{"compound": "monoclinic HfSnTi2O8", "space_group": "P2", "method": "DFT-PBE", "remark": "doubtful", "hole conductivity effective mass (directional harmonic mean) [m₀]": 2.839}
{"compound": "W2Re2Se7Te", "space_group": "Pm", "system": "-1.5% uniaxial strain along [100]", "method": "PBE+D3(BJ)", "computed energy gap [eV]": 0.00}
{"compound": "tetragonal SnWO5", "space_group": "I4mm", "method": "DFT-PBE", "formation energy per atom [eV per atom]": -1.72}
{"compound": "monoclinic GeSi2O6", "space_group": "C2", "system": "-2.4% biaxial strain in the (001) plane, other dimensions held", "method": "PET-OMAD-S (machine-learned potential)", "E(ε) − E(0) [meV/atom]": 3.931, "⟨σ∥⟩ (tension positive) [GPa]": -2.094}
{"compound": "monoclinic BeCd4Se2Te3", "space_group": "Cm", "system": "-2% uniaxial strain along [001]", "method": "HSE06@PBE", "computed energy gap [eV]": 1.39}
{"compound": "monoclinic Al4PAs3", "space_group": "Cm", "method": "DFT-HSE06", "computed Eg^dir [eV]": 2.519}
{"compound": "CsCl-type cobalt aluminide", "method": "DFT-PBE", "density of states N(E) averaged over approximately EF ± 0.2 eV [states/eV per atom]": 0.447, "Fermi-surface average of vF [10⁵ m/s]": 3.042}
{"compound": "orthorhombic Ti3Nb2VN6", "space_group": "Amm2", "system": "-1.5% biaxial strain in the (001) plane", "method": "DFT-PBE", "atomic volume [A^3/atom]": 9.6}